{"compound": "cesium potassium platinum phosphide CsK2Pt3P2", "space_group": "R-3m", "method": "r2SCAN+rVV10", "density of states at the Fermi level [per eV per atom]": 0.60}
{"compound": "CdO4PRb", "space_group": "P2_1/m", "method": "r²SCAN", "energy separation ΔE to the next valence band [eV]": 0.00}
{"compound": "yttrium tungsten oxide Y2W2O7", "space_group": "C2/m", "method": "r2SCAN+U", "ΔE to next VB (same spin) [eV]": 0.05}
{"compound": "lithium nickel tungsten oxide Li4NiWO6", "space_group": "C2", "method": "r2SCAN+U", "conduction-band effective mass [m0]": 2.60}
{"compound": "CaLa2GaO", "space_group": "P4/mmm", "method": "r²SCAN", "absorption cross section per unit volume of a small sphere in water from 400 to 700 nm [μm²/μm³]": 23, "absorption cross section per unit volume of a small sphere in water from 700 to 1350 nm [μm²/μm³]": 5.7}
{"compound": "TlCuZrF7", "space_group": "Cmcm", "method": "r²SCAN", "enthalpy of formation [eV per atom]": -2.96}
{"compound": "intermetallic Y2RuAuAl4", "space_group": "Amm2", "method": "r²SCAN", "Bader volume averaged over Y sites [Å³]": 16.0, "Bader volume averaged over Ru sites [Å³]": 34.5, "Bader volume averaged over Au sites [Å³]": 34.2, "Bader volume averaged over Al sites [Å³]": 13.5}
{"compound": "BaF4O4Pd2Sr3", "space_group": "P4mm", "method": "r²SCAN", "charge-current spin polarization Pj [%]": -14}
{"compound": "C17H16Br2N2", "space_group": "P2_1", "method": "r2SCAN with spin–orbit coupling", "valence-band spin splitting [meV]": 0.00, "conduction band spin-splitting energy [meV]": 0.00}
{"compound": "Fe5O12Si3", "space_group": "Cc", "method": "r2SCAN+U shifted to the HSE06 gap", "n∞": 1.96, "high-frequency dielectric constant": 3.82, "n at 589 nm": 2.02, "long-wavelength Δn": 0.004, "Δn(589 nm)": 0.015, "direct absorption edge (α = 1 μm⁻¹) [eV]": 2.44}
{"compound": "intermetallic RuPd4", "space_group": "I4/m", "method": "r²SCAN", "total magnetic moment per atom [μ_B/atom]": 0.00}
{"compound": "zinc indium tantalum nitride Zn2InTaN4", "space_group": "Pmn2_1", "method": "r²SCAN", "bulk modulus divided by modulus of rigidity": 2.55, "vl [km/s]": 5.63, "shear wave velocity [km/s]": 2.85, "vm [km/s]": 3.20, "Debye temperature θD [K]": 403, "theoretical minimum κL [W m⁻¹ K⁻¹]": 1.1}